Relaxed structures from a DFT study of Al on C's site at the coherent twin boundary on (111) in C (Fd-3m)

They can include metastable forms and reference structures, such as a clean host or a free molecule. Learned potentials proposed many of the starting structures, and made any amorphous part.

A guest at one site (AlC431), relaxed in r2SCAN:
432
Lattice="7.5515 -4.3599 0 0 8.7197 0 0 0 37.0507" pbc="T T T"
C 6.292 -2.18 1.494
C 0.001 0.001 1.492
C 2.517 0 1.496
C 5.033 0.001 1.492
C 7.55 0 1.494
C 1.258 2.18 1.496
C 3.775 2.18 1.496
C 6.293 2.18 1.494
C 2.517 4.358 1.492
C 5.035 4.36 1.494
C 1.258 6.539 1.494
C 3.775 6.539 1.494
C 5.034 -2.907 2.009
C 1.258 -0.727 2.008
C 3.776 -0.727 2.008
C 6.289 -0.725 2.005
C 0 1.453 2.008
C 2.517 1.453 2.011
C 5.034 1.453 2.008
C 1.258 3.633 2.008
C 3.776 3.633 2.008
C 6.296 3.635 2.005
C 0 5.813 2.009
C 2.517 5.809 2.005
C 5.034 -2.907 3.549
C 7.549 -2.905 3.546
C 3.775 -0.729 3.546
C 6.287 -0.723 3.541
C 5.036 1.455 3.546
C 1.256 3.634 3.546
C 3.778 3.634 3.546
C 6.299 3.637 3.541
C 0 5.813 3.549
C 2.517 5.806 3.541
C 1.259 7.991 3.546
C 2.517 1.453 3.554
C 7.54 -1.447 4.05
C 5.046 2.913 4.05
C 2.517 7.253 4.05
C 6.294 -3.632 4.062
C 5.032 -1.453 4.062
C 1.257 0.726 4.066
C 3.777 0.726 4.066
C 6.291 0.728 4.062
C 2.517 2.908 4.066
C 1.258 5.084 4.062
C 3.776 5.084 4.062
C 0.002 7.267 4.062
C 6.294 -3.63 5.605
C 5.03 -1.454 5.605
C 7.531 -1.442 5.574
C 1.252 0.723 5.606
C 3.781 0.723 5.606
C 6.292 0.73 5.605
C 2.517 2.913 5.606
C 5.054 2.918 5.574
C 1.256 5.084 5.605
C 3.778 5.084 5.605
C 2.517 7.243 5.574
C 0.003 7.265 5.605
C 6.285 -2.177 6.12
C -0.001 0 6.125
C 2.517 -0.04 6.101
C 5.034 0 6.125
C 7.545 0.005 6.12
C 1.224 2.2 6.101
C 3.81 2.2 6.101
C 6.3 2.183 6.12
C 2.517 4.36 6.125
C 5.041 4.365 6.12
C 1.257 6.531 6.12
C 3.777 6.531 6.12
C 2.517 -0.216 7.586
C 1.071 2.288 7.586
C 3.963 2.288 7.586
C 6.262 -2.175 7.671
C 0.001 0.001 7.668
C 5.033 0.001 7.668
C 7.531 0.024 7.671
C 6.324 2.185 7.671
C 2.517 4.358 7.668
C 5.054 4.384 7.671
C 1.247 6.51 7.671
C 3.786 6.51 7.671
C 5.034 -2.907 8.193
C 7.515 -2.889 8.185
C 3.779 -0.767 8.185
C 6.284 -0.722 8.193
Al 2.517 1.453 8.221
C 5.07 1.471 8.185
C 6.301 3.638 8.193
C 1.225 3.656 8.185
C 3.809 3.656 8.185
C 0 5.813 8.193
C 2.517 5.803 8.193
C 1.255 7.953 8.185
C 5.034 -2.907 9.767
C 7.55 -2.9 9.771
C 3.771 -0.731 9.771
C 6.289 -0.725 9.765
C 5.036 1.46 9.771
C 1.252 3.631 9.771
C 3.782 3.631 9.771
C 6.296 3.635 9.765
C 0 5.813 9.767
C 2.517 5.809 9.765
C 1.263 7.988 9.771
C 2.517 1.453 9.994
C 6.291 -2.178 10.288
C 0.001 0.001 10.282
C 2.517 -0.012 10.343
C 5.033 0.001 10.282
C 7.549 0 10.288
C 1.248 2.186 10.343
C 3.786 2.186 10.343
C 6.294 2.182 10.288
C 2.517 4.358 10.282
C 5.036 4.36 10.288
C 1.259 6.538 10.288
C 3.775 6.538 10.288
C 6.29 -2.178 11.834
C 0 0 11.831
C 5.033 0 11.831
C 7.548 0.001 11.834
C 6.295 2.182 11.834
C 2.517 4.359 11.831
C 5.037 4.361 11.834
C 1.259 6.536 11.834
C 3.775 6.536 11.834
C 2.517 -0.025 11.864
C 1.237 2.192 11.864
C 3.797 2.192 11.864
C 6.293 -3.632 12.346
C 5.033 -1.454 12.346
C 6.292 0.728 12.346
C 1.257 5.085 12.346
C 3.776 5.085 12.346
C 0.001 7.266 12.346
C 7.541 -1.448 12.365
C 1.254 0.724 12.359
C 3.78 0.724 12.359
C 2.517 2.911 12.359
C 5.044 2.912 12.365
C 2.517 7.255 12.365
C 6.293 -3.632 13.889
C 5.033 -1.453 13.889
C 7.544 -1.449 13.898
C 1.256 0.725 13.894
C 3.778 0.725 13.894
C 6.292 0.727 13.889
C 2.517 2.909 13.894
C 5.041 2.911 13.898
C 1.258 5.085 13.889
C 3.776 5.085 13.889
C 0.001 7.267 13.889
C 2.517 7.258 13.898
C 5.034 -2.907 14.402
C 7.549 -2.906 14.407
C 3.776 -0.729 14.407
C 6.29 -0.725 14.408
C 2.517 1.453 14.404
C 5.036 1.454 14.407
C 1.257 3.634 14.407
C 3.777 3.634 14.407
C 6.296 3.635 14.408
C 0 5.813 14.402
C 2.517 5.809 14.408
C 1.258 7.991 14.407
C 5.034 -2.907 15.943
C 7.55 -2.906 15.945
C 3.776 -0.728 15.945
C 6.29 -0.725 15.946
C 2.517 1.453 15.944
C 5.035 1.453 15.945
C 1.258 3.634 15.945
C 3.776 3.634 15.945
C 6.295 3.634 15.946
C 0 5.813 15.943
C 2.517 5.811 15.946
C 1.258 7.992 15.945
C 6.292 -2.18 16.458
C 0 0 16.459
C 2.517 0 16.457
C 5.034 0 16.459
C 7.55 0 16.458
C 1.258 2.18 16.457
C 3.776 2.18 16.457
C 6.293 2.18 16.458
C 2.517 4.359 16.459
C 5.035 4.36 16.458
C 1.258 6.539 16.458
C 3.776 6.539 16.458
C 3.776 -2.18 17.997
C 6.292 -2.18 17.997
C 0 0 17.997
C 2.517 0 17.997
C 5.034 0 17.997
C 1.258 2.18 17.997
C 3.776 2.18 17.997
C 6.293 2.18 17.997
C -0.001 4.36 17.997
C 2.517 4.359 17.997
C 5.034 4.36 17.997
C 1.258 6.539 17.997
C 6.293 -3.633 18.51
C 2.517 -1.454 18.509
C 5.034 -1.453 18.51
C 1.258 0.727 18.51
C 3.775 0.727 18.51
C 6.293 0.727 18.51
C 0 2.907 18.509
C 2.517 2.906 18.51
C 5.034 2.907 18.509
C 1.258 5.086 18.51
C 3.776 5.086 18.51
C 0 7.266 18.51
C 6.293 -3.633 20.049
C 2.517 -1.453 20.049
C 5.034 -1.453 20.049
C 1.258 0.727 20.049
C 3.775 0.727 20.049
C 6.293 0.727 20.049
C 0 2.907 20.049
C 2.517 2.906 20.049
C 5.034 2.907 20.049
C 1.258 5.086 20.049
C 3.776 5.086 20.049
C 0 7.266 20.049
C 5.034 -2.907 20.562
C 1.258 -0.727 20.562
C 3.775 -0.727 20.562
C 6.293 -0.727 20.562
C 0 1.453 20.562
C 2.517 1.453 20.562
C 5.034 1.453 20.562
C 1.258 3.633 20.562
C 3.775 3.633 20.562
C 6.293 3.633 20.562
C 0 5.813 20.562
C 2.517 5.813 20.562
C 5.034 -2.907 22.101
C 1.258 -0.727 22.101
C 3.775 -0.727 22.101
C 6.293 -0.727 22.101
C 0 1.453 22.101
C 2.517 1.453 22.101
C 5.034 1.453 22.101
C 1.258 3.633 22.101
C 3.775 3.633 22.101
C 6.293 3.633 22.101
C 0 5.813 22.101
C 2.517 5.813 22.101
C 3.775 -2.18 22.614
C 6.293 -2.18 22.614
C 0 0 22.614
C 2.517 0 22.614
C 5.034 0 22.614
C 1.258 2.18 22.614
C 3.775 2.18 22.614
C 6.293 2.18 22.614
C 0 4.36 22.614
C 2.517 4.36 22.614
C 5.034 4.36 22.614
C 1.258 6.54 22.614
C 3.775 -2.18 24.153
C 6.293 -2.18 24.153
C 0 0 24.153
C 2.517 0 24.153
C 5.034 0 24.153
C 1.258 2.18 24.153
C 3.775 2.18 24.153
C 6.293 2.18 24.153
C 0 4.36 24.153
C 2.517 4.36 24.153
C 5.034 4.36 24.153
C 1.258 6.54 24.153
C 6.293 -3.633 24.666
C 2.517 -1.453 24.666
C 5.034 -1.453 24.666
C 1.258 0.727 24.666
C 3.775 0.727 24.666
C 6.293 0.727 24.666
C 0 2.906 24.666
C 2.517 2.906 24.666
C 5.034 2.906 24.666
C 1.258 5.086 24.666
C 3.775 5.086 24.666
C 0 7.266 24.666
C 6.293 -3.633 26.203
C 2.517 -1.453 26.203
C 5.034 -1.453 26.203
C 1.258 0.727 26.203
C 3.775 0.727 26.203
C 6.293 0.727 26.203
C 0 2.906 26.203
C 2.517 2.906 26.203
C 5.034 2.906 26.203
C 1.258 5.086 26.203
C 3.775 5.086 26.203
C 0 7.266 26.203
C 5.034 -2.907 26.72
C 1.258 -0.727 26.72
C 3.775 -0.727 26.72
C 6.293 -0.727 26.72
C 0 1.453 26.72
C 2.517 1.453 26.72
C 5.034 1.453 26.72
C 1.258 3.633 26.72
C 3.775 3.633 26.72
C 6.293 3.633 26.72
C 0 5.813 26.72
C 2.517 5.813 26.72
C 5.034 -2.907 28.283
C 1.258 -0.727 28.283
C 3.775 -0.727 28.283
C 6.293 -0.727 28.283
C 0 1.453 28.283
C 2.517 1.453 28.283
C 5.034 1.453 28.283
C 1.258 3.633 28.283
C 3.775 3.633 28.283
C 6.293 3.633 28.283
C 0 5.813 28.283
C 2.517 5.813 28.283
C 6.293 -3.633 28.8
C 2.517 -1.453 28.8
C 5.034 -1.453 28.8
C 1.258 0.727 28.8
C 3.775 0.727 28.8
C 6.293 0.727 28.8
C 0 2.906 28.8
C 2.517 2.906 28.8
C 5.034 2.906 28.8
C 1.258 5.086 28.8
C 3.775 5.086 28.8
C 0 7.266 28.8
C 6.293 -3.633 30.337
C 2.517 -1.453 30.337
C 5.034 -1.453 30.337
C 1.258 0.727 30.337
C 3.775 0.727 30.337
C 6.293 0.727 30.337
C 0 2.906 30.337
C 2.517 2.906 30.337
C 5.034 2.906 30.337
C 1.258 5.086 30.337
C 3.775 5.086 30.337
C 0 7.266 30.337
C 3.775 -2.18 30.85
C 6.293 -2.18 30.85
C 0 0 30.85
C 2.517 0 30.85
C 5.034 0 30.85
C 1.258 2.18 30.85
C 3.775 2.18 30.85
C 6.293 2.18 30.85
C 0 4.36 30.85
C 2.517 4.36 30.85
C 5.034 4.36 30.85
C 1.258 6.54 30.85
C 3.775 -2.18 32.389
C 6.293 -2.18 32.389
C 0 0 32.389
C 2.517 0 32.389
C 5.034 0 32.389
C 1.258 2.18 32.389
C 3.775 2.18 32.389
C 6.293 2.18 32.389
C 0 4.36 32.389
C 2.517 4.36 32.389
C 5.034 4.36 32.389
C 1.258 6.54 32.389
C 5.034 -2.907 32.902
C 1.258 -0.727 32.902
C 3.775 -0.727 32.902
C 6.293 -0.727 32.902
C 0 1.453 32.902
C 2.517 1.453 32.902
C 5.034 1.453 32.902
C 1.258 3.633 32.902
C 3.775 3.633 32.902
C 6.293 3.633 32.902
C 0 5.813 32.902
C 2.517 5.813 32.902
C 5.034 -2.907 34.441
C 1.258 -0.727 34.441
C 3.775 -0.727 34.441
C 6.293 -0.727 34.441
C 0 1.453 34.441
C 2.517 1.453 34.441
C 5.034 1.453 34.441
C 1.258 3.633 34.441
C 3.775 3.633 34.441
C 6.293 3.633 34.441
C 0 5.813 34.441
C 2.517 5.813 34.441
C 6.293 -3.633 34.954
C 2.517 -1.453 34.954
C 5.034 -1.453 34.954
C 1.259 0.727 34.954
C 3.775 0.727 34.954
C 6.293 0.727 34.954
C 0 2.906 34.954
C 2.517 2.906 34.954
C 5.034 2.906 34.954
C 1.258 5.086 34.954
C 3.775 5.086 34.954
C 0 7.266 34.954
C 6.293 -3.633 36.493
C 2.517 -1.453 36.494
C 5.034 -1.453 36.493
C 1.259 0.727 36.493
C 3.775 0.727 36.493
C 6.292 0.727 36.493
C 0 2.906 36.494
C 2.517 2.906 36.493
C 5.034 2.906 36.494
C 1.258 5.086 36.493
C 3.776 5.086 36.493
C 0 7.266 36.493
C 3.776 -2.18 37.006
C 6.292 -2.18 37.006
C 0 0 37.005
C 2.517 0 37.007
C 5.033 0 37.005
C 1.259 2.18 37.007
C 3.775 2.18 37.007
C 6.293 2.18 37.006
C 0 4.36 37.006
C 2.517 4.359 37.005
C 5.034 4.36 37.006
C 1.258 6.539 37.006

A guest at one site (AlC431), relaxed in r2SCAN:
432
Lattice="7.5515 -4.3599 0 0 8.7197 0 0 0 37.0507" pbc="T T T"
C 3.773 -2.178 1.492
C 6.292 -2.179 1.494
C 0 0 1.496
C 2.519 0.001 1.494
C 5.034 0 1.497
C 1.26 2.181 1.494
C 3.779 2.181 1.492
C 6.293 2.178 1.494
C 0 4.357 1.492
C 2.517 4.36 1.497
C 5.033 4.361 1.494
C 1.259 6.538 1.494
C 5.028 -2.903 2.002
C 1.261 -0.728 2.007
C 3.776 -0.726 2.01
C 6.293 -0.727 2.01
C 0 1.456 2.007
C 2.523 1.457 2.002
C 5.035 1.453 2.01
C 1.259 3.633 2.01
C 3.776 3.634 2.01
C 6.291 3.632 2.007
C 0 5.806 2.002
C 2.517 5.813 2.01
C 5.026 -2.902 3.536
C 1.263 -0.729 3.544
C 0 1.458 3.544
C 2.526 1.458 3.536
C 6.289 3.631 3.544
C 0 5.803 3.536
C 3.776 -0.726 3.553
C 6.292 -0.727 3.553
C 5.035 1.453 3.553
C 1.259 3.633 3.553
C 3.776 3.634 3.553
C 2.517 5.813 3.553
C 6.272 -3.621 4.039
C 1.279 0.739 4.039
C 0 7.243 4.039
C 2.519 -1.454 4.067
C 5.033 -1.453 4.066
C 3.777 0.727 4.066
C 6.293 0.725 4.066
C 0 2.909 4.067
C 2.518 2.907 4.066
C 5.033 2.905 4.067
C 1.259 5.085 4.066
C 3.775 5.087 4.066
C 6.285 -3.629 5.565
C 2.521 -1.455 5.614
C 5.036 -1.453 5.613
C 1.267 0.731 5.565
C 3.775 0.725 5.613
C 6.292 0.729 5.613
C 0 2.91 5.614
C 2.515 2.906 5.613
C 5.031 2.905 5.614
C 1.26 5.088 5.613
C 3.777 5.085 5.613
C 0 7.257 5.565
C 0 0 5.916
C 3.781 -2.183 6.132
C 6.296 -2.176 6.128
C 2.519 -0.005 6.128
C 5.034 0 6.128
C 1.256 2.184 6.128
C 3.77 2.177 6.132
C 6.288 2.181 6.128
C 0 4.366 6.132
C 2.517 4.36 6.128
C 5.032 4.355 6.128
C 1.264 6.54 6.128
C 3.785 -2.185 7.679
C 6.286 -2.14 7.689
Al 0 0 7.692
C 2.555 -0.014 7.689
C 5.034 0 7.675
C 1.265 2.22 7.689
C 3.767 2.175 7.679
C 6.262 2.154 7.689
C 4.996 4.346 7.689
C 0 4.37 7.679
C 2.517 4.36 7.675
C 1.29 6.514 7.689
C 5.035 -2.907 8.208
C 3.81 -0.729 8.199
C 6.278 -0.696 8.198
C 5.016 1.425 8.198
C 2.517 1.453 8.208
C 3.742 3.631 8.198
C 1.274 3.664 8.198
C 0 5.813 8.208
C 2.536 5.785 8.199
C 1.459 -0.842 8.295
C 0 1.685 8.295
C 6.093 3.518 8.295
C 5.036 -2.908 9.775
C 1.301 -0.751 9.793
C 3.787 -0.728 9.771
C 6.288 -0.717 9.771
C 5.028 1.444 9.771
C 0 1.502 9.793
C 2.515 1.452 9.775
C 1.263 3.643 9.771
C 3.765 3.632 9.771
C 6.251 3.609 9.793
C 0 5.815 9.775
C 2.524 5.804 9.771
C 3.779 -2.181 10.291
C 6.286 -2.168 10.308
C 0 0 10.29
C 2.531 0 10.308
C 5.034 0 10.296
C 1.265 2.192 10.308
C 3.773 2.178 10.291
C 6.286 2.168 10.308
C 0 4.363 10.291
C 2.517 4.36 10.296
C 5.021 4.36 10.308
C 1.266 6.528 10.308
C 3.776 -2.18 11.834
C 6.288 -2.175 11.839
C 0 0 11.827
C 2.524 0.002 11.839
C 5.034 0 11.837
C 1.264 2.185 11.839
C 3.776 2.18 11.834
C 6.291 2.173 11.839
C 0 4.36 11.834
C 2.517 4.36 11.837
C 5.028 4.362 11.839
C 1.26 6.533 11.839
C 6.291 -3.632 12.347
C 1.261 0.728 12.347
C 0 7.264 12.347
C 2.519 -1.454 12.35
C 5.032 -1.452 12.353
C 3.778 0.728 12.353
C 6.293 0.724 12.353
C 0 2.908 12.35
C 2.52 2.908 12.353
C 5.033 2.906 12.35
C 1.259 5.084 12.353
C 3.773 5.088 12.353
C 6.293 -3.633 13.887
C 2.518 -1.453 13.889
C 5.033 -1.453 13.891
C 1.259 0.727 13.887
C 3.777 0.728 13.891
C 6.293 0.725 13.891
C 0 2.907 13.889
C 2.519 2.907 13.891
C 5.034 2.906 13.889
C 1.259 5.085 13.891
C 3.775 5.087 13.891
C 0 7.266 13.887
C 5.034 -2.906 14.402
C 1.259 -0.727 14.401
C 3.776 -0.726 14.404
C 6.293 -0.727 14.404
C 0 1.453 14.401
C 2.518 1.454 14.402
C 5.035 1.453 14.404
C 1.259 3.633 14.404
C 3.776 3.634 14.404
C 6.293 3.633 14.401
C 0 5.813 14.402
C 2.517 5.813 14.404
C 5.035 -2.907 15.942
C 1.259 -0.727 15.941
C 3.776 -0.726 15.942
C 6.293 -0.727 15.942
C 0 1.453 15.941
C 2.517 1.453 15.942
C 5.035 1.453 15.942
C 1.259 3.633 15.942
C 3.776 3.633 15.942
C 6.293 3.633 15.941
C 0 5.813 15.942
C 2.517 5.813 15.942
C 3.776 -2.18 16.455
C 6.293 -2.18 16.455
C 0 0 16.454
C 2.517 0 16.455
C 5.034 0 16.455
C 1.259 2.18 16.455
C 3.776 2.18 16.455
C 6.293 2.18 16.455
C 0 4.36 16.455
C 2.517 4.36 16.455
C 5.035 4.36 16.455
C 1.259 6.54 16.455
C 3.776 -2.18 17.994
C 6.293 -2.18 17.994
C 0 0 17.994
C 2.517 0 17.994
C 5.034 0 17.994
C 1.259 2.18 17.994
C 3.776 2.18 17.994
C 6.293 2.18 17.994
C 0 4.36 17.994
C 2.517 4.36 17.994
C 5.035 4.36 17.994
C 1.259 6.54 17.994
C 6.293 -3.633 18.507
C 2.517 -1.453 18.507
C 5.035 -1.453 18.507
C 1.259 0.727 18.507
C 3.776 0.727 18.507
C 6.293 0.727 18.507
C 0 2.907 18.507
C 2.517 2.907 18.507
C 5.035 2.907 18.507
C 1.259 5.087 18.507
C 3.776 5.087 18.507
C 0 7.267 18.507
C 6.293 -3.633 20.046
C 2.517 -1.453 20.046
C 5.034 -1.453 20.046
C 1.259 0.727 20.046
C 3.776 0.727 20.046
C 6.293 0.727 20.046
C 0 2.907 20.046
C 2.517 2.907 20.046
C 5.034 2.907 20.046
C 1.259 5.087 20.046
C 3.776 5.087 20.046
C 0 7.267 20.046
C 5.034 -2.907 20.559
C 1.259 -0.727 20.559
C 3.776 -0.727 20.559
C 6.293 -0.727 20.559
C 0 1.453 20.559
C 2.517 1.453 20.559
C 5.034 1.453 20.559
C 1.259 3.633 20.559
C 3.776 3.633 20.559
C 6.293 3.633 20.559
C 0 5.813 20.559
C 2.517 5.813 20.559
C 5.034 -2.907 22.098
C 1.259 -0.727 22.098
C 3.776 -0.727 22.098
C 6.293 -0.727 22.098
C 0 1.453 22.098
C 2.517 1.453 22.098
C 5.034 1.453 22.098
C 1.259 3.633 22.098
C 3.776 3.633 22.098
C 6.293 3.633 22.098
C 0 5.813 22.098
C 2.517 5.813 22.098
C 3.776 -2.18 22.611
C 6.293 -2.18 22.611
C 0 0 22.611
C 2.517 0 22.611
C 5.034 0 22.611
C 1.259 2.18 22.611
C 3.776 2.18 22.611
C 6.293 2.18 22.611
C 0 4.36 22.611
C 2.517 4.36 22.611
C 5.034 4.36 22.611
C 1.259 6.54 22.611
C 3.776 -2.18 24.151
C 6.293 -2.18 24.151
C 0 0 24.151
C 2.517 0 24.151
C 5.034 0 24.151
C 1.259 2.18 24.151
C 3.776 2.18 24.151
C 6.293 2.18 24.151
C 0 4.36 24.151
C 2.517 4.36 24.151
C 5.034 4.36 24.151
C 1.259 6.54 24.151
C 6.293 -3.633 24.664
C 2.517 -1.453 24.664
C 5.034 -1.453 24.664
C 1.259 0.727 24.664
C 3.776 0.727 24.664
C 6.293 0.727 24.664
C 0 2.907 24.664
C 2.517 2.907 24.664
C 5.034 2.907 24.664
C 1.259 5.087 24.664
C 3.776 5.087 24.664
C 0 7.266 24.664
C 6.293 -3.633 26.202
C 2.517 -1.453 26.202
C 5.034 -1.453 26.202
C 1.259 0.727 26.202
C 3.776 0.727 26.202
C 6.293 0.727 26.202
C 0 2.907 26.202
C 2.517 2.907 26.202
C 5.034 2.907 26.202
C 1.259 5.087 26.202
C 3.776 5.087 26.202
C 0 7.266 26.202
C 5.034 -2.907 26.718
C 1.259 -0.727 26.718
C 3.776 -0.727 26.718
C 6.293 -0.727 26.718
C 0 1.453 26.718
C 2.517 1.453 26.718
C 5.034 1.453 26.718
C 1.259 3.633 26.718
C 3.776 3.633 26.718
C 6.293 3.633 26.718
C 0 5.813 26.718
C 2.517 5.813 26.718
C 5.034 -2.907 28.281
C 1.259 -0.727 28.281
C 3.776 -0.727 28.281
C 6.293 -0.727 28.281
C 0 1.453 28.281
C 2.517 1.453 28.281
C 5.034 1.453 28.281
C 1.259 3.633 28.281
C 3.776 3.633 28.281
C 6.293 3.633 28.281
C 0 5.813 28.281
C 2.517 5.813 28.281
C 6.293 -3.633 28.798
C 2.517 -1.453 28.798
C 5.034 -1.453 28.798
C 1.259 0.727 28.798
C 3.776 0.727 28.798
C 6.293 0.727 28.798
C 0 2.907 28.798
C 2.517 2.907 28.798
C 5.034 2.907 28.798
C 1.259 5.087 28.798
C 3.776 5.087 28.798
C 0 7.266 28.798
C 6.293 -3.633 30.336
C 2.517 -1.453 30.336
C 5.034 -1.453 30.336
C 1.259 0.727 30.336
C 3.776 0.727 30.336
C 6.293 0.727 30.336
C 0 2.907 30.336
C 2.517 2.907 30.336
C 5.034 2.907 30.336
C 1.259 5.087 30.336
C 3.776 5.087 30.336
C 0 7.266 30.336
C 3.776 -2.18 30.849
C 6.293 -2.18 30.849
C 0 0 30.849
C 2.517 0 30.849
C 5.034 0 30.849
C 1.259 2.18 30.849
C 3.776 2.18 30.849
C 6.293 2.18 30.849
C 0 4.36 30.849
C 2.517 4.36 30.849
C 5.034 4.36 30.849
C 1.259 6.54 30.849
C 3.776 -2.18 32.388
C 6.293 -2.18 32.388
C 0 0 32.388
C 2.517 0 32.388
C 5.034 0 32.388
C 1.259 2.18 32.388
C 3.776 2.18 32.388
C 6.293 2.18 32.388
C 0 4.36 32.388
C 2.517 4.36 32.388
C 5.035 4.36 32.388
C 1.259 6.54 32.388
C 5.034 -2.907 32.901
C 1.259 -0.727 32.901
C 3.776 -0.727 32.901
C 6.293 -0.727 32.901
C 0 1.453 32.901
C 2.517 1.453 32.901
C 5.035 1.453 32.901
C 1.259 3.633 32.901
C 3.776 3.633 32.901
C 6.293 3.633 32.901
C 0 5.813 32.901
C 2.517 5.813 32.901
C 5.034 -2.906 34.441
C 1.259 -0.727 34.44
C 3.776 -0.726 34.44
C 6.293 -0.727 34.44
C 0 1.453 34.44
C 2.517 1.453 34.441
C 5.035 1.453 34.44
C 1.259 3.633 34.44
C 3.776 3.633 34.44
C 6.293 3.633 34.44
C 0 5.813 34.441
C 2.517 5.813 34.44
C 6.293 -3.633 34.954
C 2.517 -1.453 34.953
C 5.034 -1.453 34.953
C 1.259 0.727 34.954
C 3.776 0.727 34.953
C 6.293 0.726 34.953
C 0 2.906 34.953
C 2.518 2.907 34.953
C 5.035 2.907 34.953
C 1.259 5.086 34.953
C 3.776 5.087 34.953
C 0 7.266 34.954
C 6.293 -3.633 36.493
C 2.517 -1.453 36.492
C 5.034 -1.453 36.493
C 1.259 0.727 36.493
C 3.777 0.727 36.493
C 6.293 0.726 36.493
C 0 2.906 36.492
C 2.518 2.907 36.493
C 5.035 2.907 36.492
C 1.259 5.086 36.493
C 3.775 5.087 36.493
C 0 7.266 36.493
C 3.774 -2.179 37.005
C 6.293 -2.179 37.005
C 0 0 37.007
C 2.518 0 37.005
C 5.034 0 37.007
C 1.259 2.181 37.005
C 3.778 2.181 37.005
C 6.293 2.179 37.005
C 0 4.358 37.005
C 2.517 4.36 37.007
C 5.034 4.36 37.005
C 1.259 6.539 37.005
